- θ-aluminum oxide [C2/m], H$_{i}$–F$_{O}$ center, charge -1, spin 1/2, on the O site with 3 Al at a mean 1.83 Å, about C1 symmetry, nucleus: F with 3 Al at 1.88 to 2.02 Å and 1 H at 2.05 Å, part of the defect, 1.93 Å from the atom with the most spin: HSE06 (remark: this charge is never the stable one; in a test radical the isotropic part was over 25% off the all-electron value) ¹⁹F isotropic hfc constant 864 MHz, anisotropic ¹⁹F hyperfine constant b (A∥ = a + 2b) 51.6 MHz
- cubic indium(III) oxide, F$_{i}$–Hf$_{In}$ center, charge +1, spin 1/2, on the In site with 6 O at a mean 2.19 Å, about C1 symmetry, nucleus: F with 1 Hf at 2.07 Å, 1 In at 2.17 Å and 1 O at 2.23 Å, part of the defect, 2.23 Å from the atom with the most spin: r2SCAN on HSE06 geometries (remark: a lower, rearranged state exists; in a test radical the isotropic part was over 25% off the all-electron value) ¹⁹F isotropic hfc constant 155 MHz, anisotropic ¹⁹F hyperfine constant b (A∥ = a + 2b) 158 MHz
- IGZO [P2/m], F$_{i}$–Li$_{Zn}$ center, Ga and Zn ordered in rows, charge -1, spin 1/2, about C1 symmetry, nucleus: F with 1 Li at 1.80 Å, 1 Ga at 1.87 Å and 1 Zn at 2.13 Å, part of the defect, 2.19 Å from the atom with the most spin: DD-PBE0 on HSE06 geometries ¹⁹F isotropic hfc constant 120 MHz, anisotropic ¹⁹F hyperfine constant b (A∥ = a + 2b) 131 MHz, local spin population from Voronoi analysis 0.061 electrons
- cubic yttria, V$_{O}$–F$_{O}$ center, charge 0, spin 1/2, about C1 symmetry, nucleus: F with 4 Y at 2.33 to 2.58 Å, part of the defect, 2.58 Å from the atom with the most spin: HSE06 (remark: in a test radical the isotropic part was over 25% off the all-electron value) ¹⁹F isotropic hfc constant 72.3 MHz, anisotropic ¹⁹F hyperfine constant b (A∥ = a + 2b) 10.1 MHz
- 4H-silicon carbide [P6$_{3}$mc], F$_{C}$–B$_{Si}$ center, 4H polytype, charge +1, spin 1/2, on the hexagonal site of Si and the quasi-cubic site of C, about C1 symmetry, nucleus: F with 2 Si at 1.83 to 1.85 Å, part of the defect, 2.57 Å from the atom with the most spin: PBEsol on HSE06 geometries (remark: this charge is never the stable one; in a test radical the isotropic part was over 25% off the all-electron value) ¹⁹F isotropic hfc constant 1461 MHz, anisotropic ¹⁹F hyperfine constant b (A∥ = a + 2b) 42.9 MHz
- HZO [Pc], Ta$_{Hf}$–F$_{O}$ center, polar orthorhombic phase, Hf and Zr in alternate (001) planes, charge -1, spin 1/2, on the O site with 2 Hf and 2 Zr at a mean 2.19 Å, about C1 symmetry, nucleus: F with 2 Zr at 2.16 to 2.33 Å, 1 Hf at 2.21 Å and 1 O at 2.47 Å, part of the defect, 3.08 Å from the atom with the most spin: HSE06 (remark: this charge is never the stable one; in a test radical the isotropic part was over 25% off the all-electron value) ¹⁹F isotropic hfc constant 17.8 MHz, anisotropic ¹⁹F hyperfine constant b (A∥ = a + 2b) 3.63 MHz
- ferroelectric orthorhombic hafnia, Mg$_{Hf}$–F$_{O}$ center, charge 0, spin 1/2, on the O site with 3 Hf at a mean 2.10 Å, about C1 symmetry, nucleus: F with 2 Hf at 2.10 to 2.22 Å and 1 Mg at 2.33 Å, part of the defect, 3.06 Å from the atom with the most spin: DD-PBE0 on HSE06 geometries (remark: this charge is never the stable one; the electron may be partly the host's own) ¹⁹F isotropic hfc constant -1.55 MHz, anisotropic ¹⁹F hyperfine constant b (A∥ = a + 2b) 3.87 MHz, local spin population from Voronoi analysis 0.001 electrons
- wurtzite gallium nitride, Mn$_{Ga}$–F$_{N}$ center, charge +2, spin 2, about Cs symmetry, nucleus: F with 3 Ga at 2.17 to 2.22 Å and 1 Mn at 2.29 Å, part of the defect, 2.29 Å from the atom with the most spin: PBEsol on HSE06 geometries (remark: in a test radical the isotropic part was over 25% off the all-electron value) ¹⁹F isotropic hfc constant 87.1 MHz, anisotropic ¹⁹F hyperfine constant b (A∥ = a + 2b) 14.2 MHz